Simulation summary

formula; case; theory; remark; aluminum–hydrogen bond length [angstrom]; aluminum–nitrogen bond length [angstrom]; vertical position with respect to the top non-H surface atom prior to adsorption [angstrom]
Ir(111), with a quarter layer of O in fcc hollows (2×2); Al atom (bonded to 3 H and N) of intact adsorbed AlH3(NMe3), coverage 0.98 per nm²; r2SCAN+rVV10; at best metastable, as a reacted form is lower; 1.60; 2.08; 4.6